DFT results

r²SCAN run on tetragonal Cu3FeS4 [I-42m, No. 121], (112) surface plane, outermost layer 4 S, subsurface Cu3Fe finished: work function = 6.20 eV
r²SCAN run on trigonal Sc2Pt4GaAl [P-3m1, No. 164], (0001) surface plane, outermost layer half a plane of Pt, subsurface Ga finished: work function = 4.65 eV
r²SCAN run on Ti3B2 [P4/mbm], (100) surface, ending in Ti over B finished: work function = 3.61 eV
r²SCAN run on monoclinic CaVO3 [C2/m, No. 12], (110) surface plane, outermost layer half a plane of O, subsurface Ca finished: work function = 3.38 eV